Simulation summary

Within r2SCAN with HSE06 band edges, Al on Ti's site in cubic SrTiO3 (space group Pm-3m) (in the growth that favours it most) (remark: further charges may be stable; The perfect crystal gains by a distortion that a defect or a carrier set off in another calculation, so it is probably unstable at 0 K, and these numbers are for the undistorted form) is found to have a formation energy (charge -1, Fermi level at VBM) of 1.57 eV.
Within r2SCAN with HSE06 band edges, a Nb atom occupying a W lattice site in scheelite CaWO4 (growth conditions giving the lowest defect formation energy) (remark: further charges may be stable) is found to have a formation energy (charge 0, Fermi level at VBM) of 1.68 eV and a formation energy (charge -1, Fermi level at VBM) of 3.16 eV.
Within r2SCAN with HSE06 band edges, a N atom occupying an O lattice site in zircon-type ScVO4 (space group I41/amd) (growth conditions giving the lowest defect formation energy) (remark: further charges may be stable) is found to have a formation energy (charge +3, Fermi level at VBM) of -1.60 eV and a formation energy (charge +2, Fermi level at VBM) of 0.32 eV.
A Si atom occupying an Al lattice site in gallium aluminum phosphide (Ga3AlP4) (space group P-43m) (growth conditions giving the lowest defect formation energy) was studied in r2SCAN with HSE06 band edges (remark: further charges may be stable), where its formation energy (charge -1, Fermi level at VBM) equals 3.94 eV.
Within r2SCAN+rVV10 with HSE06 band edges, interstitial Ca in anti-Ruddlesden-Popper Ca4Sb2O (space group I4/mmm) (in the growth that favours it most) (remark: further charges may be stable) is found to have a formation energy (charge +2, Fermi level at VBM) of -0.49 eV and a formation energy (charge +1, Fermi level at VBM) of 1.02 eV.
Mn on Ta's site in CaAlTaO5 (space group C2/c) (in the growth that favours it most) was studied in r2SCAN with HSE06 band edges, where its formation energy (charge +1, Fermi level at VBM) equals 1.09 eV.
A H vacancy in CsCa(N3)3·H2O (space group P-1) (2i site, fractional coordinates 0.03, 0.54, 0.31, in equilibrium with the competing phases the host would decompose into) was studied in r2SCAN with HSE06 band edges (remark: further charges may be stable), where its formation energy (charge +1, Fermi level at VBM) equals 1.40 eV, its formation energy (charge 0, Fermi level at VBM) equals 1.40 eV and its formation energy (charge -1, Fermi level at VBM) equals 3.77 eV.
Within r2SCAN with HSE06 band edges, a Dy-on-Nb antisite in double perovskite Sr2DyNbO6 (growth conditions giving the lowest defect formation energy) (remark: further charges may be stable) is found to have a formation energy (charge -1, Fermi level at VBM) of 4.51 eV and a formation energy (charge -2, Fermi level at VBM) of 5.81 eV.
An Al atom occupying a Ti lattice site in TiSiO4 (space group F-43m) (growth conditions giving the lowest defect formation energy) was studied in r2SCAN with HSE06 band edges (remark: further charges may be stable), where its formation energy (charge 0, Fermi level at VBM) equals 1.36 eV.
Within r2SCAN with HSE06 band edges, F on O's site in La2Ag2O2TeSe (space group P4mm) (in the growth that favours it most) is found to have a formation energy (charge +1, Fermi level at VBM) of -0.44 eV.
Within r2SCAN with HSE06 band edges, a Nb atom occupying a W lattice site in Ba3SrZn2W2O12 (space group R3m) (Wyck. 3a, frac. coords. 0 0 0.38, most defect-favoring growth limit) (remark: further charges may be stable) is found to have a formation energy (charge -1, Fermi level at VBM) of 2.40 eV.
Within r2SCAN with HSE06 band edges, a Ho atom occupying a La lattice site in LaSeF (space group P63/mmc) (growth conditions giving the lowest defect formation energy) is found to have a formation energy (charge 0, Fermi level at VBM) of 0.49 eV.
Within r2SCAN+rVV10 with HSE06 band edges, Nb on Zr's site in ZrSnF6 (space group P2/c) (in the growth that favours it most) is found to have a formation energy (charge +1, Fermi level at VBM) of -2.36 eV, a formation energy (charge 0, Fermi level at VBM) of 0.38 eV and a formation energy (charge -1, Fermi level at VBM) of 4.36 eV.
Within r2SCAN with HSE06 band edges, a Ta-on-Bi antisite in bismuth tantalum oxide (BiTa7O19) (space group P-6c2) (growth conditions giving the lowest defect formation energy) is found to have a formation energy (charge +1, Fermi level at VBM) of -0.15 eV.
A Ta-on-Te antisite in Ta6O13(TeO3)2 (space group P63/m) (growth conditions giving the lowest defect formation energy) was studied in r2SCAN+rVV10 with HSE06 band edges (remark: further charges may be stable), where its formation energy (charge +1, Fermi level at VBM) equals -1.49 eV.
A Mo atom occupying a vanadium lattice site in brannerite CdV2O6 (growth conditions giving the lowest defect formation energy) was studied in r2SCAN with HSE06 band edges (remark: further charges may be stable), where its formation energy (charge +1, Fermi level at VBM) equals -2.42 eV and its formation energy (charge 0, Fermi level at VBM) equals 0.59 eV.
Within r2SCAN with HSE06 band edges, Ga on Mg's site in MgGa2O4 (space group P4122) (in the growth that favours it most) (remark: further charges may be stable) is found to have a formation energy (charge 0, Fermi level at VBM) of 0.86 eV.
Within r2SCAN with HSE06 band edges, a W atom occupying a Bi lattice site in barium bismuth oxide (Ba2Bi2O7) (space group Imma) (4b (0, 0, 0.5), μ_i set by the competing phases the host would decompose into) (remark: further charges may be stable) is found to have a formation energy (charge +1, Fermi level at VBM) of -0.90 eV.
A Cl atom occupying an O lattice site in scheelite-type BaWO4 (growth conditions giving the lowest defect formation energy) was studied in r2SCAN with HSE06 band edges, where its formation energy (charge +1, Fermi level at VBM) equals -2.02 eV and its formation energy (charge 0, Fermi level at VBM) equals 2.07 eV.
A Mo atom occupying a Nb lattice site in Nb2O2(SO4)3 (space group Pna21) (Wyck. 4a, frac. coords. 0.06 0.12 0, most defect-favoring growth limit) was studied in r2SCAN with HSE06 band edges (remark: Its formation energy is below zero at every Fermi level, so either the crystal takes up this defect in bulk, or a competing phase that would limit it isn't listed), where its formation energy (charge +1, Fermi level at VBM) equals -2.52 eV, its formation energy (charge 0, Fermi level at VBM) equals -0.25 eV and its formation energy (charge -1, Fermi level at VBM) equals 4.14 eV.
O vacancy in Ca5Si2O8(CO3) (space group P21/c) (site 4e at 0.03 0.15 0.62, in the growth that favours it most) was studied in r2SCAN with HSE06 band edges (remark: further charges may be stable), where its formation energy (charge +2, Fermi level at VBM) equals -3.22 eV.
Within r2SCAN with HSE06 band edges, a Nb atom occupying a Ti lattice site in titanite (CaTiSiO5) (space group C2/c) (growth conditions giving the lowest defect formation energy) (remark: further charges may be stable) is found to have a formation energy (charge +1, Fermi level at VBM) of -3.90 eV and a formation energy (charge 0, Fermi level at VBM) of 0.07 eV.
A La-on-Bi antisite in lanthanum bismuth oxide (LaBiO4) (space group C2/c) (host decomposition products as atomic reservoirs) was studied in r2SCAN with HSE06 band edges, where its formation energy (charge +2, Fermi level at VBM) equals 0.03 eV.
Within r2SCAN with HSE06 band edges, Ti on Al's site in Al2(CN2)3 (space group R-3c) (in equilibrium with the phases into which the crystal would decompose) is found to have a formation energy (charge 0, Fermi level at VBM) of 0.89 eV.